DFT results

Formula & Space group & System & Functional & Remark & Result \\
\hline
AgCuGeSe3(010) & No. 9 & t_film = 12.1 Å & DFT (PBEsol) & - & ionization potential (IP) 4.93 eV \\
wolframite-type scandium orthoniobate & - & point defect Hf(Sc), site fraction 1/4 & HSE06 hybrid DFT & doubtful: it includes the strain energy of another functional's geometry & energy of substitution 1.27 eV \\
SrYO (strontium yttrium oxide) & No. 12 & (001) slab, t_film = 7.8 Å & HISS & - & D(E) averaged from about 0.2 eV below to about 0.2 eV above E_F 0.557 states/eV per atom \\
Rb3CrH6 (rubidium chromium hydride) & No. 225 & (110) slab, t_film = 9.3 Å & DFT (PBEsol) & - & electron affinity 1.95 eV \\
GaAlBAs3 & No. 6 & - & r2SCAN meta-GGA & - & ΔH_f -0.25 eV per atom \\
CdZn2Se3 (cadmium zinc selenide) & No. 156 & (11-20) slab, t_film = 8.2 Å & PET-OMAD-S (machine-learned potential) & - & γ_surf 0.33 J/m² \\
Rb3PdF5 (rubidium palladium fluoride) & No. 127 & point defect Cl(F) (next to 4 Rb), site fraction 1/20 & HSE06 hybrid DFT & doubtful: it includes the strain energy of another functional's geometry & energy of substitution 1.55 eV \\
Sn2Ge7Si3 & No. 8 & point defect Bi(Sn) (next to 3 Ge and 1 Si), site fraction 1/6 & HSE06 hybrid DFT & doubtful & energy of substitution 1.07 eV \\
Ni8Sb (nickel antimonide) & No. 139 & point defect V(Ni)^{0} (next to 11 Ni and 1 Sb), 27-atom simulation cell & r2SCAN meta-GGA & - & D(E) averaged from about 0.4 eV below to about 0.4 eV above E_F 1.086 states/eV per atom; spin polarization near the Fermi level -59.84 %; total magnetization of the cell 11.33 Bohr magnetons; highest spin magnetic moment among all atomic sites 0.749 Bohr magnetons \\
CaCoF4 (calcium cobalt fluoride) & No. 88 & (001) slab, t_film = 8.2 Å & HSEsol & - & calculated band-gap energy 5.07 eV \\
In5P2Sb3 & Cm & Sn substituting for In (site 3 of 5), 1 in 15 & r2SCAN+rVV10 & doubtful & energy of substitution 0.93 eV \\
K2MgCoH6 (potassium magnesium cobalt hydride) & No. 147 & point defect Li(i)^{0}, 30-atom simulation cell & r2SCAN meta-GGA & - & largest displacement magnitude among host-lattice atoms 0.737 Å \\
CePd2Si2 (cerium palladium silicide) & No. 139 & (100) slab, t_film = 4.1 Å & DFT (PBEsol) & doubtful & highest spin magnetic moment among all atomic sites 0.652 Bohr magnetons \\
ZrSn4S6Se4 & P3m1 & N substituting for S (site 4 of 6), 1 in 18 & r2SCAN+D3(BJ) & - & lattice constant a 3.713 Å; unit-cell edge length c 30.08 Å; mean distance between the dopant and its 3 nearest neighbours 2.224 Å; change in average atomic volume -0.916 % \\
Pd4Au3Al intermetallic & No. 139 & (100) slab, t_film = 4.1 Å & HSE06 hybrid DFT & - & calculated band-gap energy 0.00 eV \\
LaYGa2 & P4/mmm & neutral La vacancy, 32-atom cell & HSE06 hybrid DFT & - & D(E) averaged from about 0.4 eV below to about 0.4 eV above E_F 0.418 states/eV per atom \\